First-principles data

The band of the O-H stretch of OH bonded to Si (one mode per cell) at the reacting site after the step O-HfCl3* + H2O → O-HfCl2(OH)* + HCl (earlier: HfCl4 binds at O-H and loses Cl as HCl) on α-cristobalite SiO2(101) with 4.9 single silanols per nm² (1.6 nm² cell) was studied in rev-vdW-DF2 (remark: such values missed their lab check in r2SCAN+rVV10; the product may have lower forms), where its ν̃_harm equals 3657 cm^-1.
The band of the Si-H stretch of SiH3 bonded to Si (one mode per cell) at the reacting site after the step SiH3Cl(g) → SiH3* + Cl* (at two bonded surface atoms (bare Si and bare Si)) on H/Si(110) (H-capped everywhere but the reacting site) (1.3 nm² cell) was studied in PBEsol (remark: the product may have lower forms), where its ν̃_harm equals 2168 cm^-1.